boron nitride [F-43m], silicon substitutional on boron next to a beryllium substitutional on boron
functional: HSE06
remark: shallow levels aren't counted
only stable defect charge: 0 e

β-gallia [C2/m], interstitial hydrogen atom next to an indium substitutional on gallium
functional: HSE06
remark: shallow levels aren't counted
only stable defect charge: 1 e

zinc-blende gallium(III) arsenide, indium substitutional on gallium next to an indium substitutional on gallium
functional: HSE06
remark: shallow levels aren't counted
only stable defect charge: 0 e

wurtzite ZnO [P63mc], F on O's site next to S on O's site
functional: HSE06
remark: shallow levels aren't counted
only stable defect charge: 1 e

diamond cubic silicon [Fd-3m], interstitial lithium atom next to substitutional germanium
functional: HSE06
remark: shallow levels aren't counted
only stable defect charge: 1 e

CuAu-type InGaAs2, interstitial hydrogen atom next to a beryllium substitutional on gallium, ordered alloy
functional: HSE06
remark: shallow levels aren't counted
only stable defect charge: 0 e

IGZO [P2/m], magnesium substitutional on zinc next to an aluminum substitutional on gallium, ordered alloy
functional: HSE06
remark: shallow levels aren't counted
only stable defect charge: 0 e

anatase titania [I4_1/amd], niobium substitutional on titanium next to a fluorine substitutional on oxygen
functional: HSE06
remark: shallow levels aren't counted
only stable defect charge: 2 e

zinc-blende gallium antimonide [F-43m], zinc substitutional on gallium next to a tellurium substitutional on antimony
functional: HSE06
remark: shallow levels aren't counted
only stable defect charge: 0 e

zinc-blende indium(III) phosphide, sulfur substitutional on phosphorus next to a beryllium substitutional on indium
functional: HSE06
remark: shallow levels aren't counted
only stable defect charge: 0 e

diamond-cubic Ge [Fd-3m], P on Ge's site next to S on Ge's site
functional: HSE06
remark: shallow levels aren't counted
only stable defect charge: 1 e

bixbyite indium sesquioxide [Ia-3], tungsten substitutional on indium
functional: HSE06
remark: shallow levels aren't counted
only stable defect charge: 3 e

2H-tungsten disulphide [P6_3/mmc], interstitial hydrogen atom next to a carbon substitutional on sulfur
functional: HSE06
remark: shallow levels aren't counted
only stable defect charge: -1 e

rutile germanium oxide, silicon substitutional on germanium
functional: HSE06
remark: shallow levels aren't counted
only stable defect charge: 0 e

wurtzite gallium(III) nitride [P6_3mc], sulfur substitutional on nitrogen next to a magnesium substitutional on gallium
functional: HSE06
remark: shallow levels aren't counted
only stable defect charge: 0 e

tetragonal SrTiO3 [I4/mcm], Sc on Ti's site
functional: HSE06
remark: sensitive to the host's soft mode; the perfect host can distort, which the reference lacks; shallow levels aren't counted
only stable defect charge: -1 e

zinc-blende SiGe, tin substitutional on germanium next to a carbon substitutional on silicon, ordered alloy
functional: HSE06
remark: C_Si–Sn_Ge(0) can rearrange into a lower defect; shallow levels aren't counted
only stable defect charge: 0 e

2H-molybdenum(IV) sulfide, selenium substitutional on sulfur
functional: HSE06
remark: shallow levels aren't counted
only stable defect charge: 0 e